DFT results

1. Mg3PAs [Pmm2, No. 25], +2% (001) biaxial strain: GGA-PBEsol (remark: without LO-TO splitting) highest zone-center phonon frequency 361 cm⁻¹
2. CaYb [Pmmn, No. 59], uniaxially strained by -2.25% along [100]: GGA-PBEsol volume 38.5 Å³ per atom
3. ZnSnO2 [P4mm, No. 99], in the CdSnO2 lattice: PBE+D3(BJ) mean distance to the nearest neighbour 2.097 Å, mean distance from the Zn site to its 4 nearest neighbours 2.042 Å
4. Ga4TeSeS2 [P3m1]: PBE+D3(BJ) lattice constant a 3.765 Å, lattice constant c 15.84 Å, density 4.695 g/cm³, mean distance to the nearest neighbour 2.439 Å